{"compound": "beta-Si3N4", "space_group": "P63/m", "system": "P on Si's site, charge +1, Cs symmetry", "method": "RPBE at r²SCAN's lattice", "average distance between the defect P atom and 4 neighboring N atoms [Å]": 1.665}